First-principles data

According to LAK, tetragonal Cd1 Pb3 Se4 [I4/mmm] has a formation energy per atom of -0.7 eV per atom.

At the hybrid DFT (HSE06) level, triclinic C8 Co1 Fe1 Sr6 [P-1] (remark: doubtful) shows a formation energy per atom of 0.1 eV per atom.

According to mBEEF, TiMoPtSi3 [Amm2] (+1.2% uniaxial strain along [001]) has a D(E) averaged from about 0.2 eV below to about 0.2 eV above EF of 0.521 states/eV per atom.

At the hybrid DFT (HSE06) level, monoclinic Bi1 Ca2 Nb1 O6 [C2/m] shows an effective mass of electrons of 0.47 m0.

According to hybrid DFT (HSE06), monoclinic Ag1 Au2 Cs1 Se2 [C2/m] (biaxially strained by -0.8% in the (001) plane) has an effective mass of electrons of 0.39 m0.

At the AK13 level, C30H20 [P-1] (at 2 GPa) shows a calculated bandgap energy of 1.6 eV.

At the DFT (r2SCAN) level, monoclinic Br5 Cs2 Na3 [C2/m] (at the lattice parameters of Rb2Na3Br5) shows an effective mass of electrons of 0.36 m0.

At the r2SCAN+D3(BJ) level, C14H14B2N2O12Pt [P-1] (at 6 GPa) (remark: doubtful: two programs disagree under rVV10) shows a length of lattice vector c of 12.04 Å.

According to DFT-PBEsol, rhombohedral Hf4 Mo1 [R-3m] has a D(E) averaged from about 0.2 eV below to about 0.2 eV above EF of 0.876 states/eV per atom, an arithmetic mean of the Voigt and Reuss shear moduli of 50.40 GPa, a modulus of elasticity (Hill average) of 133.7 GPa, an elastic stiffness constant C11 of 198.4 GPa, an elastic stiffness constant C12 of 91.21 GPa and an elastic stiffness constant C13 of 84.52 GPa.

According to DFT-PBEsol, monoclinic Cr1 Ni10 W1 [Cm] has a formation energy per atom of 0.0 eV per atom.

According to hybrid DFT (HSE06), tetragonal Ca1 H6 Ir1 Na1 [P4/nmm] (biaxially strained by +1.6% in the (001) plane) has an atomic volume of 11 Å³/atom.

At the DFT (r2SCAN) level, monoclinic Ga1 Rh1 Zn2 [P21/m] shows a formation energy per atom of -0.4 eV per atom.

According to HSE06+D3, carbon dioxide-III (at 8 GPa) has a longest O–X distance (X = first-shell neighbor) of 1.158 Å and a dilatation ΔV/V of -29.80 %.

According to PBEsol+DMFT, tetragonal Cr1 Pt6 Zr1 [P4/mmm] (at the lattice parameters of VCrPt6) has a maximum long-time d-shell magnetic moment in the paramagnetic phase of 3.587 μ_B and a maximum equal-time d-shell moment of 3.806 μ_B.

At the PET-OMat-S (machine-learned potential) level, TiSe2 [P63mc] (at 4 GPa) (remark: doubtful: it includes the strain energy of another functional's geometry) shows an enthalpy relative to the R-3m phase of -47.57 meV per atom.

According to BLYP, rhombohedral Ba6 N6 O1 Re2 [R-3] (biaxially strained by +1.6% in the (0001) plane) has a D(E) averaged from about 0.4 eV below to about 0.4 eV above EF of 0.563 states/eV per atom and a highest spin moment of any atom of 0.000 μ_B.

At the PET-MAD-S 1.6 (machine-learned potential) level, tetragonal Al4 La1 Rh1 Si2 [P4/mmm] shows a lowest Γ-point phonon frequency excluding acoustic modes (imaginary reported as negative) of 63.67 1/cm.

At the DFT (r2SCAN) level, rhombohedral As1 Be1 Cs4 P1 [R3m] shows an atomic volume of 42 Å³/atom.

At the MACE-MPA-0 (machine-learned potential) level, orthorhombic Cu2 Fe3 Ir1 Rh2 [Fmmm] (remark: without LO-TO splitting) shows a top zone-centre optical mode of 265 1/cm.

At the DFT-PBEsol level, rhombohedral Cl6 In2 Rb1 Ti1 [R3] (biaxially strained by -0.75% in the (0001) plane) shows a magnetic moment per atom of 0.1 μ_B/atom.

According to M05-2X, trigonal Al5 As5 In1 P1 [P3m1] has a calculated bandgap energy of 3.8 eV.

According to hybrid DFT (HSE06), triclinic C1 Hf4 N2 [P1] (P1 chemical order, 75% hetero-pairs) has a calculated bandgap energy of 0.0 eV.

According to rMS-RPBEl, Zr2Si [I4/mcm] (-0.75% uniaxial strain along [001]) has a D(E) averaged from about 0.2 eV below to about 0.2 eV above EF of 0.494 states/eV per atom, a strain energy Es of 0.733 meV per atom and a longitudinal stress in uniaxial tension (+) or compression (−) of -1.609 GPa.

At the DFT (r2SCAN) level, monoclinic Pb3 Sn1 Te4 [C2/m] (biaxially strained by +0.5% in the (001) plane) (remark: doubtful) shows a hole effective mass mh* harmonically averaged over directions of 0.102 m0.

According to SevenNet-0 (machine-learned potential), cubic Cu1 Nd1 O3 [Pm-3m] has a bulk modulus K of 190 GPa.

At the rSCAN level, Al [P6/mmm] (remark: doubtful) shows an average band velocity magnitude at EF of 14.38 10⁵ m/s.

At the MACE-MPA-0 (machine-learned potential) level, Sc2SbTe [R-3m] shows an atomic volume of 26 Å³/atom.

According to MS-PBEl, hexagonal In1 La1 Ni2 [P63/mmc] (remark: doubtful: it includes the strain energy of another functional's geometry) has a formation energy per atom of -0.4 eV per atom.

At the RPA@r2SCAN level, HfSiC2 [Pmc21] shows a formation energy per atom of -0.2 eV per atom.

According to HISS, Ca2SnPbAsP [P4mm] has a D(E) averaged from about 0.2 eV below to about 0.2 eV above EF of 0.194 states/eV per atom.

According to PET-OMAD-S (machine-learned potential), VMo5N3 [P3m1] has a formation energy per atom of -0.5 eV per atom.

At the RPA@r2SCAN level, cubic zirconium monotelluride [Fm-3m] shows a total energy with respect to the P-6m2 structure of 409.9 meV per atom.